First-principles data

When manganese incorporated on the gallium sublattice paired with cadmium incorporated on the gallium sublattice in wurtzite GaN (space group P6<sub>3</sub>mc) (charge +1, spin 1, about Cs symmetry, nucleus: N with 1 Mn at 1.74 Å, 2 Ga at 2.01 Å and 1 Cd at 2.28 Å, 1.74 Å from the atom with the most spin) is calculated with r2SCAN on HSE06 geometries (remark: in a test radical the isotropic part was over 25% off the all-electron value), the isotropic ¹⁴N hyperfine coupling a is -1.37 MHz and the axial ¹⁴N hyperfine coupling b (A∥ = a + 2b) is -1.73 MHz. When an aluminum vacancy defect paired with germanium incorporated on the aluminum sublattice in w-AlN (charge -1, spin 1/2, about Cs symmetry, nucleus: N with 4 Al at 1.89 to 1.91 Å, 2.87 Å from the atom with the most spin) is calculated with PBEsol on HSE06 geometries, the isotropic ¹⁴N hyperfine coupling a is 3.14 MHz, the axial ¹⁴N hyperfine coupling b (A∥ = a + 2b) is 2.11 MHz, the quadrupole coupling eQVzz/h of ¹⁴N is 0.11 MHz and the net spin on the atom (in its Voronoi cell) is 0.039 electrons. When Zn on B's site in BN (space group F-43m) (charge 0, spin 1/2, about C3v symmetry, nucleus: N with 3 B at 1.50 to 1.53 Å and 1 Zn at 1.81 Å, 2.96 Å from the atom with the most spin, mean of 3 alike) is calculated with PBEsol on HSE06 geometries, the isotropic ¹⁴N hyperfine coupling a is 0.61 MHz, the axial ¹⁴N hyperfine coupling b (A∥ = a + 2b) is 2.56 MHz, the quadrupole coupling eQVzz/h of ¹⁴N is -1.69 MHz and the net spin on the atom (in its Voronoi cell) is 0.042 electrons. When Al on Si's site next to Si on N's site in β-Si3N4 (space group P63/m) (charge +1, spin 1/2, on the N site with 3 Si at a mean 1.73 Å, about C1 symmetry, nucleus: N with 2 Si at 1.70 to 1.71 Å and 1 Al at 1.78 Å, 2.94 Å from the atom with the most spin) is calculated with r2SCAN on HSE06 geometries (remark: this charge is never the stable one; in a test radical the isotropic part was over 25% off the all-electron value), the isotropic ¹⁴N hyperfine coupling a is 25.7 MHz and the axial ¹⁴N hyperfine coupling b (A∥ = a + 2b) is 4.33 MHz.